* MgTe(10-10) covered by In(101): r2SCAN+rVV10 shortest distance across 3.00 Å, interface dipole -0.722 eV
* Re/InGaAs2(110) Schottky contact: r2SCAN interface energy 1.30 J/m²
* cubic ZrO2(110) covered by MgWO4(110): r2SCAN+rVV10 work of separation 2.58 J/m², shortest distance across 1.98 Å, interface dipole 1.10 eV
* SrSnO3(010) covered by FeAl3Si2(001): r2SCAN+rVV10 (remark: this method failed a lab check: work of separation) work of separation 3.25 J/m²